* cubic GdHg (space group #221), (110)-oriented surface, 13.1 Å film: r²SCAN surface energy 0.91 J/m²
* tetragonal Pb3S4SeSn2 (space group #107), (100)-oriented surface, 8.3 Å film: r²SCAN (remark: doubtful: it includes the strain energy of another functional's geometry) surface energy 0.19 J/m²
* orthorhombic Al2Au6Cu (space group #69), (001)-oriented surface, 12.4 Å film: BEEF-vdW (remark: doubtful: it includes the strain energy of another functional's geometry) surface energy 0.89 J/m²
* tetragonal Te2Y (space group #129), (100)-oriented surface, 19.7 Å film: HSE12s (remark: doubtful: it includes the strain energy of another functional's geometry) surface energy 0.40 J/m²
* trigonal Mo2Ti (space group #164), (11-20)-oriented surface, 8.8 Å film: r2SCAN+rVV10+SOC (remark: doubtful: it includes the strain energy of another functional's geometry) surface energy 2.91 J/m²
* InGaS2Se (space group Cm), (010) surface, 7.6 Å film: r²SCAN surface energy 0.30 J/m²
* tetragonal BaCl4Pb (space group #123), (101)-oriented surface, 4.1 Å film: PBEsol surface energy 0.20 J/m²
* tetragonal Ag2Cu3 (space group #129), (100)-oriented surface, 11.5 Å film: PET-OMAD-S (machine-learned potential) surface energy 1.54 J/m²
* rhombohedral Al4IrNi2Rh (space group #166), (11-20)-oriented surface, 4.2 Å film: r²SCAN surface energy 1.87 J/m²
* CaPd4In2 (space group P42/mnm), (100) surface, 7.8 Å film: PET-OMAD-S (machine-learned potential) surface energy 1.16 J/m²
* tetragonal O4TiV (space group #109), (100)-oriented surface, 9.7 Å film: TM (remark: doubtful: it includes the strain energy of another functional's geometry) surface energy 0.72 J/m²
* tetragonal AlNi2V (space group #123), (110)-oriented surface, 5.6 Å film: PBEsol surface energy 2.24 J/m²
* orthorhombic MoTa5W6 (space group #71), (001)-oriented surface, 6.8 Å film: EAM (force field) surface energy 2.26 J/m²
* tetragonal IrSrTi (space group #129), (100)-oriented surface, 10.7 Å film: SCAN+rVV10 (remark: doubtful: it includes the strain energy of another functional's geometry) surface energy 1.37 J/m²
* Ir8Pt (space group I4/mmm), (100) surface, 12.2 Å film: r²SCAN surface energy 3.17 J/m²
* Sc2NiAl (space group P4/mmm), (110) surface, 9.1 Å film: HSE06 (remark: doubtful: it includes the strain energy of another functional's geometry) surface energy 1.43 J/m²
* α-P4Ru (space group #14), (010)-oriented surface, 7.0 Å film: LDA (remark: doubtful: it includes the strain energy of another functional's geometry) surface energy 2.19 J/m²
* monoclinic CuS2Sb (space group #15), (001)-oriented surface, 8.0 Å film: MS-B86bl (remark: doubtful: it includes the strain energy of another functional's geometry) surface energy -0.05 J/m²
* trigonal Au2CuNi3Sn6 (space group #164), (10-10)-oriented surface, 7.0 Å film: PET-OMat-S (machine-learned potential) surface energy 0.76 J/m²
* monoclinic Al7Ga2W2 (space group #12), (010)-oriented surface, 4.1 Å film: HISS+SOC (remark: doubtful: it includes the strain energy of another functional's geometry) surface energy 1.64 J/m²
* monoclinic O3Pb2 (space group #14), (001)-oriented surface, 14.4 Å film: LDA (remark: doubtful: it includes the strain energy of another functional's geometry) surface energy 0.91 J/m²
* tetragonal Sc3Y4 (space group #139), (101)-oriented surface, 3.4 Å film: vdW-DF (remark: doubtful: it includes the strain energy of another functional's geometry) surface energy 1.21 J/m²
* orthorhombic Br3CsPb (space group #63), (100)-oriented surface, 8.9 Å film: r²SCAN surface energy 0.18 J/m²
* trigonal Cu2Ni (space group #164), (0001)-oriented surface, 18.4 Å film: PBEsol surface energy 1.74 J/m²